Simulation summary

tetragonal Lu₂PoO₂ (I4/mmm)
functional: r²SCAN
energy above the convex hull: 0.0 meV per atom
cohesive energy: 6.34 eV/atom
ρ: 10.48 g/cm3
ΔEf with SOC: -2.990 eV/atom

tetragonal TaCo₂Pd (P4/mmm)
functional: r²SCAN
total DOS at the Fermi energy calculated with SOC: 0.25 per eV per atom

orthorhombic Ba₂NbWN₅ (Cmc2₁)
functional: r²SCAN
cell volume per atom: 16.9 Å^3/atom

Cr3RuRh2 (P4/mmm)
functional: r²SCAN
imaginary part of the dielectric constant due to interband transitions at 3 eV: 24
imaginary part of the dielectric constant due to interband transitions at 5 eV: 7.9